Relaxed structures from a DFT study of Ge on As's site at the Ga core of the 30° Shockley partial in GaAs (F-43m)

They can include metastable forms and reference structures, such as a clean host or a free molecule. Learned potentials proposed many of the starting structures, and made any amorphous part.

The defect in the perfect supercell (As287Ga288Ge, charge +1), relaxed in r2SCAN:
576
Lattice="20.8284 -19.6372 0 20.8284 19.6372 0 0 0 16.0337" pbc="T T T"
As 20.83 -17.18 -0.001
Ga 23.142 -16.363 0
As 16.201 -13.907 0
As 23.142 -13.908 0
Ga 18.515 -13.091 0
Ga 25.455 -13.091 0.001
As 11.572 -10.637 0
As 18.514 -10.634 0.001
As 25.455 -10.636 0.001
Ga 13.886 -9.82 0.001
Ga 20.828 -9.818 0.001
Ga 27.768 -9.817 0.001
As 13.886 -7.362 0
As 20.828 -7.362 0.001
As 27.77 -7.363 0.002
Ga 9.255 -6.547 0.001
Ga 16.2 -6.545 0.001
Ga 23.143 -6.546 0.002
As 9.257 -4.09 0
As 16.2 -4.088 0
As 23.142 -4.09 0.001
As 30.087 -4.085 0.012
Ga 4.627 -3.272 0
Ga 11.57 -3.273 0.001
Ga 18.515 -3.272 0.001
Ga 25.458 -3.277 0
As 4.628 -0.817 -0.001
As 11.571 -0.815 0
As 18.515 -0.815 0
As 25.46 -0.82 0
As 32.399 -0.828 0.006
Ga -0.001 0.001 0
Ga 6.941 0.001 0.001
Ga 13.885 0.002 0.001
Ga 20.831 0.001 0.001
As 6.942 2.456 0
As 13.886 2.46 0
As 20.829 2.457 0
As 27.774 2.451 0
As 34.716 2.452 -0.001
Ga 9.255 3.274 0.001
Ga 16.2 3.276 0
Ga 23.145 3.273 0
Ga 30.089 3.267 -0.001
Ga 37.028 3.271 -0.001
As 9.256 5.73 0.001
As 16.2 5.733 0
As 23.143 5.729 -0.001
As 30.087 5.726 -0.001
Ga 11.568 6.549 0.002
Ga 25.457 6.545 0
Ga 32.4 6.542 0
Ga 18.514 6.551 0
As 11.57 9.005 0
As 18.512 9.006 -0.001
As 25.457 9.001 -0.001
Ga 13.885 9.822 0.006
Ga 20.826 9.823 0
Ga 27.77 9.818 0
As 27.771 12.274 -0.001
Ga 16.188 13.103 0.001
Ga 23.14 13.093 0
As 23.144 15.548 -0.001
Ga 18.516 16.362 0.006
Ga 19.671 -16.364 2.003
As 19.671 -13.908 2.004
As 26.613 -13.908 2.005
Ga 15.043 -13.093 2.005
Ga 21.985 -13.091 2.005
As 15.043 -10.635 2.005
As 21.984 -10.635 2.005
As 28.928 -10.634 2.005
Ga 10.413 -9.821 2.005
Ga 17.357 -9.818 2.005
Ga 24.298 -9.818 2.006
Ga 31.241 -9.812 2.004
As 10.414 -7.363 2.004
As 17.357 -7.361 2.005
As 24.297 -7.364 2.006
As 31.245 -7.358 2.001
Ga 12.727 -6.546 2.005
Ga 19.671 -6.545 2.006
Ga 26.612 -6.547 2.005
Ga 33.562 -6.54 2
As 5.786 -4.09 2.003
As 12.728 -4.089 2.004
As 19.671 -4.089 2.005
As 26.606 -4.092 2.009
As 33.55 -4.083 2.01
Ga 8.099 -3.273 2.005
Ga 15.042 -3.272 2.005
Ga 21.986 -3.273 2.005
Ga 28.922 -3.282 2.005
Ga 35.868 -3.284 1.995
As 1.159 -0.816 2.003
As 8.1 -0.817 2.004
As 15.043 -0.814 2.004
As 21.987 -0.817 2.004
As 28.932 -0.822 2.005
As 35.871 -0.821 1.999
Ga 3.471 0.002 2.005
Ga 10.413 0.001 2.005
Ga 17.358 0.002 2.005
Ga 24.303 -0.002 2.004
Ga 31.247 -0.004 2.001
Ga 38.182 -0.004 2.001
As 3.472 2.457 2.004
As 10.414 2.457 2.005
As 17.357 2.459 2.004
As 24.301 2.455 2.004
As 31.244 2.457 2.005
As 38.186 2.455 2.003
Ga 5.784 3.275 2.005
Ga 12.727 3.275 2.005
Ga 19.672 3.276 2.005
Ga 26.616 3.27 2.004
Ga 33.559 3.268 2.002
As 12.728 5.731 2.005
As 19.671 5.731 2.003
As 26.615 5.727 2.004
As 33.558 5.728 2.004
Ga 8.098 6.548 2.005
Ga 15.042 6.546 2.006
Ga 21.986 6.548 2.004
Ga 28.928 6.543 2.004
As 15.044 9.001 2.007
As 21.985 9.003 2.003
As 28.928 9 2.004
Ga 17.355 9.825 2.005
Ga 24.298 9.82 2.004
As 17.355 12.279 2.001
As 24.299 12.275 2.003
Ga 19.669 13.094 2.005
Ga 26.612 13.091 2.004
As 19.68 15.549 2.006
Ga 21.989 16.366 2.006
As 20.828 -17.181 4.008
Ga 23.142 -16.363 4.008
As 16.2 -13.909 4.008
As 23.142 -13.908 4.008
Ga 18.514 -13.091 4.009
Ga 25.456 -13.09 4.009
As 11.572 -10.636 4.008
As 18.513 -10.635 4.009
As 25.456 -10.635 4.009
Ga 13.885 -9.819 4.009
Ga 20.828 -9.818 4.01
Ga 27.77 -9.817 4.009
As 13.885 -7.362 4.009
As 20.827 -7.362 4.01
As 27.772 -7.362 4.009
Ga 9.256 -6.547 4.009
Ga 16.199 -6.545 4.009
Ga 23.142 -6.546 4.01
Ga 30.088 -6.546 4.007
As 9.258 -4.09 4.008
As 16.199 -4.088 4.008
As 23.138 -4.09 4.011
As 30.086 -4.09 4.009
As 37.03 -4.088 4.005
Ga 4.63 -3.272 4.009
Ga 11.57 -3.273 4.009
Ga 18.513 -3.271 4.009
Ga 25.452 -3.275 4.012
Ga 32.405 -3.282 4.012
As 4.629 -0.817 4.008
As 11.572 -0.816 4.008
As 18.515 -0.815 4.008
As 25.458 -0.819 4.009
As 32.401 -0.82 4.007
As 39.343 -0.817 4.006
Ga -0.001 0 4.008
Ga 6.942 0.001 4.009
Ga 13.885 0.002 4.009
Ga 20.83 0.002 4.009
Ga 27.774 -0.005 4.008
Ga 34.715 -0.007 4.004
As 6.943 2.457 4.008
As 13.886 2.458 4.009
As 20.829 2.457 4.008
As 27.773 2.453 4.008
As 34.715 2.453 4.007
Ga 9.255 3.275 4.009
Ga 16.2 3.274 4.01
Ga 23.144 3.274 4.009
Ga 30.086 3.271 4.009
Ga 37.029 3.27 4.007
As 9.256 5.73 4.009
As 16.201 5.73 4.01
As 23.143 5.729 4.008
As 30.086 5.729 4.008
Ga 11.569 6.55 4.009
Ga 18.514 6.549 4.009
Ga 25.457 6.545 4.008
Ga 32.4 6.543 4.009
As 11.571 9.005 4.008
As 18.514 9.004 4.008
As 25.457 9.001 4.008
Ga 13.885 9.822 4.009
Ga 20.828 9.821 4.009
Ga 27.77 9.818 4.008
As 13.886 12.276 4.008
As 20.829 12.276 4.007
As 27.771 12.274 4.008
Ga 16.199 13.093 4.008
Ga 23.142 13.092 4.009
As 23.147 15.547 4.009
Ga 18.514 16.363 4.007
Ga 19.671 -16.364 6.012
As 19.671 -13.908 6.013
As 26.614 -13.908 6.013
Ga 15.043 -13.093 6.013
Ga 21.985 -13.09 6.013
As 15.043 -10.635 6.013
As 21.985 -10.635 6.013
As 28.928 -10.634 6.013
Ga 10.413 -9.82 6.013
Ga 17.357 -9.818 6.013
Ga 24.299 -9.818 6.014
Ga 31.242 -9.815 6.014
As 10.414 -7.363 6.013
As 17.356 -7.361 6.013
As 24.299 -7.363 6.014
As 31.243 -7.36 6.014
Ga 12.728 -6.546 6.013
Ga 19.671 -6.545 6.014
Ga 26.615 -6.547 6.014
Ga 33.559 -6.546 6.014
As 5.789 -4.09 6.012
As 12.728 -4.089 6.013
As 19.668 -4.089 6.013
As 26.613 -4.091 6.014
As 33.559 -4.09 6.012
Ga 8.1 -3.273 6.013
Ga 15.042 -3.272 6.013
Ga 21.982 -3.272 6.014
Ga 28.93 -3.279 6.014
Ga 35.874 -3.278 6.012
As 1.158 -0.816 6.011
As 8.101 -0.817 6.012
As 15.043 -0.815 6.013
As 21.986 -0.816 6.013
As 28.931 -0.82 6.013
As 35.871 -0.819 6.012
Ga 3.47 0.001 6.012
Ga 10.413 0.002 6.013
Ga 17.358 0.001 6.014
Ga 24.301 0 6.014
Ga 31.246 -0.005 6.012
Ga 38.185 -0.003 6.012
As 3.471 2.456 6.012
As 10.414 2.457 6.013
As 17.358 2.458 6.013
As 24.3 2.456 6.013
As 31.244 2.455 6.012
As 38.186 2.455 6.012
Ga 5.784 3.275 6.013
Ga 12.727 3.276 6.013
Ga 19.672 3.276 6.013
Ga 26.615 3.271 6.013
Ga 33.559 3.269 6.012
As 12.728 5.732 6.013
As 19.672 5.731 6.012
As 26.615 5.728 6.012
As 33.558 5.727 6.012
Ga 8.098 6.549 6.013
Ga 15.042 6.549 6.013
Ga 21.986 6.548 6.013
Ga 28.927 6.546 6.013
As 15.043 9.004 6.013
As 21.986 9.002 6.012
As 28.928 9.002 6.012
Ga 17.356 9.822 6.013
Ga 24.299 9.819 6.013
As 17.357 12.277 6.012
As 24.3 12.274 6.012
Ga 19.67 13.093 6.013
Ga 26.613 13.091 6.013
As 19.674 15.549 6.011
Ga 21.986 16.365 6.012
As 20.829 -17.181 8.016
Ga 23.142 -16.363 8.017
As 16.201 -13.908 8.017
As 23.142 -13.908 8.017
Ga 18.514 -13.091 8.017
Ga 25.456 -13.089 8.018
As 11.572 -10.636 8.017
As 18.514 -10.635 8.017
As 25.457 -10.635 8.018
Ga 13.885 -9.819 8.017
Ga 20.828 -9.818 8.018
Ga 27.77 -9.816 8.018
As 13.885 -7.362 8.017
As 20.827 -7.362 8.017
As 27.772 -7.362 8.019
Ga 9.256 -6.547 8.017
Ga 16.199 -6.545 8.018
Ga 23.142 -6.546 8.018
Ga 30.088 -6.545 8.021
As 9.258 -4.09 8.017
As 16.199 -4.088 8.018
As 23.138 -4.09 8.016
As 30.086 -4.089 8.018
As 37.03 -4.088 8.018
Ga 4.63 -3.272 8.016
Ga 11.571 -3.272 8.018
Ga 18.513 -3.271 8.019
Ga 25.453 -3.275 8.017
Ga 32.406 -3.28 8.015
As 4.63 -0.817 8.016
As 11.572 -0.816 8.017
As 18.515 -0.815 8.017
As 25.458 -0.818 8.017
As 32.4 -0.819 8.016
As 39.343 -0.817 8.017
Ga -0.001 0.001 8.017
Ga 6.942 0.002 8.017
Ga 13.885 0.002 8.017
Ga 20.83 0.002 8.018
Ga 27.774 -0.004 8.019
Ga 34.715 -0.007 8.02
As 6.943 2.457 8.016
As 13.886 2.459 8.017
As 20.829 2.458 8.017
As 27.773 2.454 8.016
As 34.715 2.453 8.017
Ga 9.255 3.276 8.017
Ga 16.2 3.275 8.017
Ga 23.144 3.274 8.018
Ga 30.086 3.272 8.016
Ga 37.029 3.271 8.017
As 9.257 5.731 8.017
As 16.201 5.731 8.016
As 23.143 5.729 8.017
As 30.086 5.73 8.016
Ga 18.514 6.55 8.018
Ga 25.457 6.545 8.018
Ga 32.4 6.543 8.017
Ga 11.569 6.55 8.017
As 11.571 9.005 8.018
As 18.514 9.005 8.017
As 25.457 9.001 8.017
Ga 13.885 9.823 8.018
Ga 20.828 9.822 8.017
Ga 27.77 9.818 8.018
As 13.886 12.277 8.019
As 20.829 12.276 8.016
As 27.771 12.274 8.017
Ga 16.199 13.093 8.018
Ga 23.142 13.093 8.017
As 23.147 15.548 8.014
Ga 18.514 16.363 8.017
Ga 19.671 -16.364 10.021
As 19.671 -13.908 10.021
As 26.614 -13.907 10.021
Ga 15.044 -13.092 10.021
Ga 21.985 -13.09 10.021
As 15.043 -10.634 10.021
As 21.985 -10.635 10.021
As 28.928 -10.633 10.023
Ga 10.414 -9.82 10.022
Ga 17.357 -9.818 10.022
Ga 24.299 -9.818 10.022
Ga 31.241 -9.811 10.023
As 10.414 -7.363 10.021
As 17.357 -7.361 10.021
As 24.298 -7.363 10.022
As 31.245 -7.356 10.026
Ga 12.728 -6.546 10.022
Ga 19.672 -6.545 10.022
Ga 26.613 -6.547 10.024
Ga 33.562 -6.538 10.028
As 5.787 -4.09 10.02
As 12.729 -4.088 10.021
As 19.671 -4.088 10.022
As 26.607 -4.091 10.018
As 33.549 -4.081 10.014
Ga 8.099 -3.273 10.021
Ga 15.042 -3.271 10.022
Ga 21.986 -3.272 10.023
Ga 28.922 -3.281 10.024
Ga 35.868 -3.282 10.029
As 1.16 -0.815 10.019
As 8.1 -0.816 10.021
As 15.043 -0.814 10.021
As 21.987 -0.816 10.021
As 28.932 -0.821 10.02
As 35.871 -0.82 10.024
Ga 3.471 0.002 10.02
Ga 10.413 0.001 10.021
Ga 17.358 0.002 10.022
Ga 24.303 -0.001 10.023
Ga 31.247 -0.001 10.023
Ga 38.183 -0.003 10.023
As 3.472 2.457 10.02
As 10.414 2.458 10.021
As 17.358 2.459 10.021
As 24.302 2.455 10.021
As 31.243 2.459 10.018
As 38.186 2.456 10.021
Ga 5.785 3.275 10.021
Ga 12.727 3.276 10.021
Ga 19.673 3.276 10.022
Ga 26.617 3.27 10.023
Ga 33.559 3.269 10.022
As 12.728 5.732 10.021
As 19.672 5.732 10.021
As 26.615 5.727 10.021
As 33.558 5.729 10.021
Ga 8.098 6.549 10.022
Ga 15.042 6.547 10.021
Ga 21.986 6.548 10.022
Ga 28.928 6.543 10.022
As 15.043 9.003 10.02
As 21.985 9.003 10.021
As 28.928 9.001 10.021
Ga 17.355 9.825 10.022
Ga 24.299 9.82 10.021
As 17.356 12.28 10.023
As 24.299 12.275 10.021
Ga 19.669 13.095 10.021
Ga 26.612 13.092 10.021
As 19.681 15.55 10.016
Ga 21.99 16.366 10.018
As 20.83 -17.179 12.024
Ga 23.142 -16.362 12.025
As 16.201 -13.907 12.025
As 23.142 -13.907 12.025
Ga 18.515 -13.09 12.025
Ga 25.455 -13.09 12.026
As 11.572 -10.636 12.025
As 18.514 -10.634 12.025
As 25.455 -10.635 12.026
Ga 13.886 -9.82 12.026
Ga 20.829 -9.817 12.026
Ga 27.768 -9.817 12.027
As 13.886 -7.362 12.026
As 20.828 -7.361 12.026
As 27.771 -7.362 12.026
Ga 9.255 -6.547 12.026
Ga 16.2 -6.545 12.026
Ga 23.143 -6.546 12.027
Ga 30.086 -6.54 12.035
As 9.257 -4.09 12.025
As 16.2 -4.088 12.026
As 23.142 -4.09 12.026
As 30.088 -4.084 12.014
As 37.041 -4.078 12.03
Ga 4.628 -3.272 12.025
Ga 11.57 -3.272 12.026
Ga 18.515 -3.271 12.027
Ga 25.459 -3.277 12.028
As 4.629 -0.816 12.024
As 11.571 -0.815 12.025
As 18.515 -0.815 12.026
As 25.461 -0.819 12.026
As 32.398 -0.825 12.015
As 39.346 -0.815 12.025
Ga -0.001 0.002 12.024
Ga 6.941 0.001 12.025
Ga 13.885 0.002 12.026
Ga 20.831 0.001 12.027
Ga 27.778 -0.007 12.028
Ga 34.711 -0.01 12.034
As 6.942 2.457 12.025
As 13.886 2.46 12.025
As 20.83 2.457 12.025
As 27.774 2.452 12.025
As 34.716 2.453 12.025
Ga 9.255 3.275 12.025
Ga 16.2 3.276 12.026
Ga 23.145 3.273 12.026
Ga 30.089 3.268 12.027
Ga 37.028 3.272 12.026
As 9.256 5.731 12.026
As 16.2 5.733 12.025
As 23.143 5.729 12.025
As 30.087 5.727 12.025
Ga 25.457 6.545 12.026
Ga 32.4 6.542 12.026
Ga 11.568 6.55 12.025
Ga 18.514 6.552 12.026
As 11.57 9.006 12.027
As 18.513 9.007 12.026
As 25.457 9.001 12.025
Ga 13.884 9.825 12.023
Ga 20.827 9.823 12.026
Ga 27.77 9.818 12.026
As 13.88 12.276 12.035
As 20.827 12.278 12.025
As 27.771 12.274 12.025
Ga 16.188 13.104 12.025
Ga 23.14 13.093 12.025
As 23.144 15.549 12.024
Ga 18.516 16.363 12.018
Ga 32.425 -3.3 12.06
Ga 19.675 -16.359 14.029
As 19.674 -13.903 14.029
As 26.61 -13.911 14.03
Ga 15.043 -13.093 14.03
Ga 21.987 -13.088 14.03
As 15.043 -10.635 14.03
As 21.986 -10.633 14.03
As 28.921 -10.641 14.03
Ga 10.413 -9.821 14.03
Ga 17.357 -9.819 14.03
Ga 24.299 -9.817 14.031
Ga 31.23 -9.82 14.031
As 10.414 -7.363 14.03
As 17.357 -7.361 14.03
As 24.299 -7.362 14.031
As 31.245 -7.372 14.031
Ga 12.728 -6.546 14.03
Ga 19.672 -6.545 14.031
Ga 26.614 -6.546 14.031
Ga 33.545 -6.499 14.034
As 5.786 -4.09 14.029
As 12.729 -4.088 14.03
As 19.671 -4.088 14.03
As 26.618 -4.091 14.03
Ge 33.561 -4.079 14.028
Ga 8.099 -3.273 14.03
Ga 15.042 -3.272 14.03
Ga 21.986 -3.273 14.031
Ga 28.94 -3.287 14.03
Ga 35.827 -3.287 14.028
As 1.157 -0.816 14.028
As 8.1 -0.816 14.029
As 15.043 -0.814 14.03
As 21.987 -0.817 14.03
As 28.936 -0.824 14.029
As 35.889 -0.816 14.028
Ga 3.469 0 14.029
Ga 10.413 0.001 14.03
Ga 17.358 0.002 14.03
Ga 24.303 -0.002 14.031
Ga 31.256 -0.015 14.029
Ga 38.186 0.007 14.028
As 31.246 2.449 14.029
As 3.47 2.455 14.029
As 10.414 2.458 14.03
As 17.358 2.459 14.029
As 24.302 2.455 14.03
As 38.192 2.465 14.028
Ga 5.783 3.272 14.03
Ga 12.727 3.276 14.03
Ga 19.673 3.276 14.03
Ga 26.617 3.27 14.03
Ga 33.558 3.267 14.029
As 12.727 5.734 14.03
As 19.671 5.732 14.029
As 26.615 5.727 14.029
As 33.558 5.727 14.029
Ga 8.094 6.543 14.031
Ga 21.986 6.549 14.03
Ga 28.928 6.543 14.03
Ga 15.041 6.552 14.03
As 15.04 9.009 14.03
As 21.985 9.004 14.029
As 28.928 9.001 14.029
Ga 17.353 9.829 14.03
Ga 24.298 9.82 14.03
As 17.351 12.284 14.029
As 24.299 12.275 14.029
Ga 19.665 13.096 14.029
Ga 26.612 13.091 14.03
As 19.672 15.551 14.028
Ga 21.983 16.365 14.029
Ga 30.084 -6.541 16.028
As 37.04 -4.079 16.025
Ga 32.423 -3.305 16.001
As 39.346 -0.816 16.031
Ga 27.778 -0.008 16.032
Ga 34.711 -0.012 16.024
As 13.881 12.273 16.027
As 20.826 12.277 16.032
